Simulation summary

diffusion of the pair of substitutional Cu and a vacancy on Ti sites along the Σ17 (410)[001] symmetric tilt grain boundary in rock-salt TiN / PBEsol (remark: not checked against measurements) / energy change on moving the defect from bulk TiN to the boundary (negative if energetically favourable): -1.42 eV